Formula	Symmetry	Case	Theory	Remark	Result
bare Ir(111)	-	Cl atom (bonded to 3 Ir of the surface) of reacted SiCl2 (split into ClSi (on Ir) and Cl (on Ir)), coverage 0.98 per nm²	RPBE ΔSCF on r²SCAN+rVV10 geometries	not checked against measurements; other products may be lower	Cl 2p3/2 CLS vs. Si-bonded Cl in gas-phase SiCl2 (WF of the adsorbate-free surface added) -1.90 eV
bare Si(100) in the p(2×2) buckled-dimer reconstruction	-	surface Si atom (bonded to 3 Si, and to O of the adsorbate; 0.4 Å below the adsorbate-free surface's top heavy atom) beside intact adsorbed W(CO)6, coverage 0.85 per nm²	PBEsol ΔSCF on r²SCAN+rVV10 geometries	its lab check passed, but had no case like this; at best metastable, as a reacted form is lower	Si 2p3/2 XPS peak position on a binding-energy scale zeroed at the adsorbate-free surface's vacuum level and calibrated with one measured line 105.31 eV; XPS chemical shift of Si 2p3/2 from the substrate component 0.97 eV
(101) face of alpha-cristobalite SiO2 carrying 4.9 hydroxyls per square nanometre as single silanols	-	O atom (in C8H13HfO; bonded to C and Hf; accepting an H bond from O) of the adsorbed product of the step O-H* + Hf(MeCp)2Me(OMe) → O-Hf(MeCp)Me(OMe)* + MeCpH, coverage 0.61 per nm²	HSE06 ΔSCF on r²SCAN+rVV10 geometries	not checked against measurements; the product may have lower forms	core-level O 1s binding-energy shift (relative to O bonded to C and Hf in gaseous Hf(MeCp)2Me(OMe)) 0.83 eV
zinc telluride (ZnTe)	F-43m	(110) antiphase boundary, after sliding sideways from the ideal structure, under 2% tensile biaxial strain in the plane	LDA on r²SCAN geometries	not checked against measurements	planar fault energy 1067 mJ/m²